First-principles data

PBEsol gives Ga₂AlAs₃ [Cm, No. 8] a mean distance from the As site to its 4 nearest neighbours of 2.456 Å.
PBEsol gives AsGa₂Al₃N₆ [Cm, No. 8] (remark: doubtful: the cell's symmetry or starting geometry may have kept it from a lower structure) a mean distance from the As site to its 4 nearest neighbours of 2.156 Å.
LDA predicts that GaAlAs2 [Cm] has a mean distance from the As site to its 4 nearest neighbours of 2.432 Å.
PBEsol gives InGa₅Al₂As₈ [Cm, No. 8] a mean distance from the As site to its 4 nearest neighbours of 2.478 Å.
PBE gives InGaAlAs₃ [Cm, No. 8] a mean distance from the As site to its 4 nearest neighbours of 2.550 Å.
PBE gives Ga₄As₃F₃ [C2, No. 5] a mean distance from the As site to its 4 nearest neighbours of 2.512 Å.
LDA predicts that InAlPAs [Pm, No. 6] has a mean distance from the As site to its 4 nearest neighbours of 2.514 Å.
PBEsol gives InGa₅As₆ [Cm, No. 8] a mean distance from the As site to its 4 nearest neighbours of 2.484 Å.
PBE gives In₄AlP₄As [Cm, No. 8] a mean distance from the As site to its 4 nearest neighbours of 2.606 Å.
PBEsol predicts that In6AsSb5 [Pm] has a mean distance from the As site to its 4 nearest neighbours of 2.690 Å.
PBEsol gives In₂GaAlAs₄ [Cm, No. 8] a mean distance from the As site to its 4 nearest neighbours of 2.546 Å.
PBE+D3(BJ) predicts that AsAl2BN4 [Cm] has a mean distance from the As site to its 4 nearest neighbours of 2.160 Å.